DFT results

1. chlorinated m-HfO2(-111) with 2.3 on-top Cl and 6.9 bridge-site Cl per nm², one impact of a neutral 50 eV Ar atom, incident along the normal, aimed at a point 0.1 Å from the middle of the widest gap between the top atoms, on a line that passes 0.14 Å from O 0.6 Å below the top and 1.89 Å from Hf 0.1 Å below the top, slab at 0 K: r²SCAN molecular dynamics (remark: one trajectory, not a mean) closest approach of the projectile to any Cl atom 2.25 Å, closest approach of the projectile to any Hf atom 1.91 Å, closest approach of the projectile to any O atom 1.42 Å, greatest recoil energy of any of the slab's O atoms 21.55 eV, greatest recoil energy of any of the slab's Hf atoms 2.03 eV, greatest recoil energy of any of the slab's Cl atoms 1.04 eV